Simulation summary

| Crystal | Case | Theory | Remark | Result |
|---|---|---|---|---|
| gas-phase reaction Cu(NEt2) → CuH + EtN=CHMe | - | ωB97M(2)//PBE0-D3(BJ) | not checked against measurements | 298 K reaction enthalpy 62.1 kJ mol⁻¹ |
| the gas-phase protolysis WCl5 + CH3CH(CH3)OH → W(CH3CH(CH3)O)Cl4 + HCl | - | PW6B95-D3(BJ)//ωB97X-D3(BJ) | the same calculation in ωB97M-V missed its lab check on transition metals' reaction enthalpies; strong spin-orbit coupling is left out | ΔHr(T = 298 K) -51.3 kJ mol⁻¹ |
| gas-phase ligand-exchange reaction BCl3 + Si2H6 → BHCl2 + SiH3SiH2Cl | - | PW6B95-D3(BJ)//ωB97X-D3(BJ) | not checked against measurements | ΔHr(T = 298 K) -12.1 kJ mol⁻¹ |
| gas-phase reaction ZnHBr → Zn + HBr | - | CCSD(T)//PBE0-D3(BJ) | not checked against measurements | 298 K reaction enthalpy 131.3 kJ mol⁻¹ |
| gas-phase reaction SiCl3(NHMe) → SiHCl3 + HN=CH2 | - | CCSD(T)//PBE0-D3(BJ) | not checked against measurements | 298 K reaction enthalpy 177.1 kJ mol⁻¹ |
| the gas-phase oxidative addition Rh(Me-amd)(CO) + H2O → RhH(Me-amd)(OH)(CO) | Me-amd: N,N'-dimethylacetamidinate | PBE0-D3(BJ)//ωB97X-D3(BJ) | the same calculation in ωB97M-V missed its lab check on transition metals' reaction enthalpies | ΔHr(T = 298 K) -32.5 kJ mol⁻¹ |
| MoO2F2 + SiCl2 → MoO2(SiCl2F)F (insertion, gas phase) | - | r2SCAN-D4//ωB97X-D3(BJ) | the same calculation in ωB97M-V missed its lab check on transition metals' reaction enthalpies; a species has a lower, rearranged form | ΔHr(T = 298 K) -161.1 kJ mol⁻¹ |
| the gas-phase reaction Al(N(CH3)2)2Br → Al(N(CH3)2)Br + N(CH3)2 | - | PBE0-D3(BJ) | not checked against measurements | ΔHr(T = 298 K) 354.4 kJ mol⁻¹; ΔrS(298 K, 1 bar) 193 J/(mol K) |